Calculated properties

| formula | symmetry | functional | radius of the exciton by the Wannier-Mott model [Å] | binding energy of the exciton by the Wannier-Mott model [eV] |
|---|---|---|---|---|
| ZnGa2Te4 | P-42m | the Wannier-Mott model (on r²SCAN's masses and permittivity) | 50.4 | 0.016 |
| MoPTe | P6$_{3}$/mmc, #194 | the Wannier-Mott model (on r²SCAN's masses and permittivity) | 16.9 | 0.027 |
| TaNb$_{2}$N$_{5}$ | Cmcm, #63 | the Wannier-Mott model (on r²SCAN's masses and permittivity) | 24.0 | 0.028 |
| LiBaInAs$_{2}$ | P2$_{1}$/c, #14 | the Wannier-Mott model (on r²SCAN's masses and permittivity) | 45.7 | 0.017 |
| chalcopyrite ZnGeN$_{2}$ | - | the Wannier-Mott model (on r²SCAN's masses and permittivity) | 22.4 | 0.057 |
| NaSbTe2 | Fdd2 | the Wannier-Mott model (on r²SCAN's masses and permittivity) | 51.9 | 0.011 |
| K2PdH2 | I4/mmm | the Wannier-Mott model (on r²SCAN's masses and permittivity) | 10.1 | 0.147 |
| SrSnSe$_{2}$ | C2/c, #15 | the Wannier-Mott model (on r²SCAN's masses and permittivity) | 31.9 | 0.025 |
| defect chalcopyrite HgIn$_{2}$Te$_{4}$ | - | the Wannier-Mott model (on r²SCAN's masses and permittivity) | 76.5 | 0.010 |
| ordered Mg$_{0.5}$Cd$_{0.5}$In$_{2}$Se$_{4}$ | F$\bar{4}$3m, #216 | the Wannier-Mott model (on r²SCAN's masses and permittivity) | 47.6 | 0.020 |
| NaAs | P2$_{1}$2$_{1}$2$_{1}$, #19 | the Wannier-Mott model (on r²SCAN's masses and permittivity) | 16.0 | 0.054 |
| RbAu | Fm$\bar{3}$m, #225 | the Wannier-Mott model (on r²SCAN's masses and permittivity) | 8.9 | 0.212 |
| ordered CuGaTe$_{1.5}$S$_{0.5}$ | Pc, #7 | the Wannier-Mott model (on r²SCAN's masses and permittivity) | 61.1 | 0.012 |
| BiBr3 | P21/c | the Wannier-Mott model (on r²SCAN's masses and permittivity) | 6.0 | 0.219 |
| ordered W$_{0.5}$Mo$_{0.5}$Te$_{2}$ | Pmma, #51 | the Wannier-Mott model (on r²SCAN's masses and permittivity) | 21.8 | 0.024 |
| α-Li$_{3}$N | - | the Wannier-Mott model (on r²SCAN's masses and permittivity) | 11.1 | 0.126 |
| CaHF | P4/nmm, #129 | the Wannier-Mott model (on r²SCAN's masses and permittivity) | 3.8 | 0.669 |
| LiBiO$_{3}$ | R3c, #161 | the Wannier-Mott model (on r²SCAN's masses and permittivity) | 8.0 | 0.142 |
| chalcopyrite CuGaS$_{2}$ | I$\bar{4}$2d, #122 | the Wannier-Mott model (on r²SCAN's masses and permittivity) | 31.3 | 0.031 |
| Zn$_{2}$InN$_{2}$F | I$\bar{4}$m2, #119 | the Wannier-Mott model (on r²SCAN's masses and permittivity) | 34.7 | 0.035 |
| ordered In$_{0.5}$Al$_{0.5}$N | I$\bar{4}$2d, #122 | the Wannier-Mott model (on r²SCAN's masses and permittivity) | 20.6 | 0.063 |
| wurtz-kesterite Cu$_{2}$ZnSnS$_{4}$ | - | the Wannier-Mott model (on r²SCAN's masses and permittivity) | 53.8 | 0.015 |
| LiInS$_{2}$ | Pmc2$_{1}$, #26 | the Wannier-Mott model (on r²SCAN's masses and permittivity) | 13.1 | 0.118 |
| Cu$_{2}$MgGeSe$_{4}$ | Pmn2$_{1}$, #31 | the Wannier-Mott model (on r²SCAN's masses and permittivity) | 52.1 | 0.016 |